First-principles data

Within DFT-PBEsol, Ni6Ag2Co3CuSn4 (space group Cm, monoclinic) is found to have a net spin moment of 0.2 μB per atom.
A (010) film of MnIr5 (about 11 Å thick, with Co for the outermost Ir) was studied in DFT (r2SCAN), where its net spin moment equals 1.1 μB per atom.
The (110) facet of ScNbCo2 (space group P4/mmm, tetragonal) (8.6 Å slab) was studied in MGGAC, where its net spin moment equals 0.3 μB per atom.
Within DFT-PBEsol, the (100) facet of HoCuAs2 (space group P4/nmm, tetragonal) (3.9 Å slab) is found to have a net spin moment of 0.9 μB per atom.
The (100) surface of IrRh2Co4 (space group C2/m) (8.5 Å film) was studied in DFT (LDA), where its net spin moment equals 1.1 μB per atom.
Sr3RuO5 (space group Immm, orthorhombic) was studied in DFT (r2SCAN), where its net spin moment equals 0.1 μB per atom.
Within DFT (r2SCAN), the (001) facet of Fe5Ni6Ge (space group Immm, orthorhombic) (5.2 Å slab) is found to have a net spin moment of 1.6 μB per atom.
Within PBEsol+SOC, the (100) surface of PrCoGe3 (space group I4mm) (4.2 Å film) (remark: doubtful) is found to have a net spin moment of 0.3 μB per atom.